PBE gives Mn5Pd (P-3m1) a calculated band-gap energy of 0.0 eV.

r²SCAN+D3(BJ)-ATM gives SiGe5N8 (Pm) a V/N of 12 Å^3/atom.

r²SCAN+rVV10 gives AgBi2 (R-3m) a V/N of 27 Å^3/atom.

GFN1-xTB (tight binding) gives ordered NbW0.5Mo0.5Se4 (Pmm2) (under biaxial strain of -0.5% in the (010) plane) an electronic DOS in a window of about ±0.4 eV centered on the Fermi energy of 0.601 states/eV per atom, a strain energy of 0.323 meV/atom and an avg. in-plane stress (+ = tension) of -0.622 GPa.

rVV10 predicts that SnSeTe (P-3m1) (on the lattice of MoSeTe) has an electronic DOS in a window of about ±0.2 eV centered on the Fermi energy of 0.615 states/eV per atom, a C11 of 75.47 GPa, a C12 of 38.53 GPa, a C13 of 82.60 GPa, a C33 of 94.61 GPa and a C44 of -7.56 GPa.

PBEsol predicts that Pb3ZrTi2O9 (Pm) (+4.5% shear, axes [100] and [010]) has a strain energy of 4.399 meV/atom and a τ_shear of 2.637 GPa.

revPBE gives Pd (at 5 GPa) an electronic DOS in a window of about ±0.2 eV centered on the Fermi energy of 2.058 states/eV per atom and an average band velocity magnitude at EF of 3.012 10⁵ m/s.

mBJ predicts that InAl5N6 (P3m1) has a calculated direct band gap of 2.121 eV.

PBEsol gives SrCo2As2 (I4/mmm) a net magnetization of 0.2 Bohr magnetons per atom.

PET-OMat-S (machine-learned potential) gives W3Ge2Si4 (Cm) (+0.75% biaxial strain in the (001) plane) a strain energy of 1.995 meV/atom and an avg. in-plane stress (+ = tension) of 2.943 GPa.

PBEsol gives Ga3AlN4 (P-43m) a total (electronic + ionic) dielectric constant of 10.

PBE+D3(BJ) gives BiSbSeTe2 (Cm) (+1% biaxial strain in the (001) plane) (remark: doubtful: the gap is so narrow that the bands may be inverted) a directionally averaged hole effective mass (harmonic mean) of 0.096 m_e.